DFT results

bismuth diselenide [C2/m], uniaxially strained by -1.2% along [010] | rev-vdW-DF2 | theoretical band-gap energy 0.56 eV
β-vanadium(V) oxide, uniaxially strained by +1% along [010] | MACE-MPA-0+D3(BJ) (machine-learned potential) | energy difference ΔE with respect to the unstrained lattice 0.638 meV per atom | stress along the uniaxial loading direction (positive for tension) 1.745 GPa
Ir9Pt [P-6m2] | DFT (PBEsol) | ρ 22.50 g cm⁻³ | nearest-neighbor distance averaged over all atoms 2.695 angstrom | cell length a 2.721 angstrom | length of lattice vector c 22.16 angstrom | average of the 12 shortest interatomic distances from the Ir site 2.715 angstrom
PbGeTeO6 [P-6c2] | hybrid DFT (HSE06) | theoretical lowest direct bandgap 3.931 eV
AgCu [P4/mmm] | BEEF-vdW (remark: doubtful) | average Fermi velocity 11.73 10⁵ m/s
Lu2Fe17 [R-3m] | DFT (PBEsol) | density of states N(E) averaged over approximately EF ± 0.4 eV 1.282 states/eV per atom | electron spin polarization in an energy window around EF 4.08 % | largest local magnetic moment (spin contribution) 2.404 Bohr magnetons
Ag2CuF4 [Cmce], (001) plane strained biaxially by +0.5% | DFT (r2SCAN) | net magnetization 0.14 μB per atom
antimonyl chloride [P4/nmm], cell parameters taken from GdOCl | DFT (r2SCAN) | theoretical band-gap energy 1.83 eV
Ca3Ni8Cd [R3m], pressure: 5 GPa | DFT (r2SCAN) | V/N 14.0 Å³ per atom
N3I [Cmc21], at 4 GPa | HSE06+D3 | cell length a 5.735 angstrom | unit-cell edge length b 12.06 angstrom | length of lattice vector c 3.950 angstrom | ρ 4.107 g cm⁻³ | nearest-neighbor distance averaged over all atoms 1.399 angstrom | mean radius of the first coordination shell around the iodine site 2.105 angstrom
CoTiF6 [Fm-3m] | MACE-MPA-0 (machine-learned potential) | VRH shear modulus G 28.48 GPa | Young's modulus (Voigt–Reuss–Hill average) 76.60 GPa | elastic stiffness constant C11 174.7 GPa | elastic stiffness constant C12 35.97 GPa | elastic stiffness constant C44 14.13 GPa | Poisson's ratio from the Hill-averaged bulk and shear moduli 0.345
KBa2O6I [Fm-3m] | DFT (PBEsol) | ρ 5.618 g cm⁻³ | nearest-neighbor distance averaged over all atoms 2.171 angstrom | cell length a 8.593 angstrom | average of the 6 shortest interatomic distances from the K site 2.411 angstrom
Ge4SiC5 [R3m], pressure: 8 GPa | GFN1-xTB (tight binding) | density of states N(E) averaged over approximately EF ± 0.2 eV 0.166 states/eV per atom
SrSbO3 [C2/m] | hybrid DFT (HSE06) | theoretical lowest direct bandgap 2.719 eV | median energy of optical transitions 7.295 eV
Li2MgI4 [P-1] | DFT (r2SCAN) (remark: doubtful) | hole effective mass (harmonic mean over directions) 1.155 m₀
RbCd4P2Bi [R-3m] | mBEEF | theoretical band-gap energy 0.00 eV